First-principles data

- LiNiP, (100) film, about 8 Å thick (on the ordered crystal's own axes), with Cd for the outermost Li: GGA-PBEsol DOS within ~0.2 eV of EF 0.648 states/eV per atom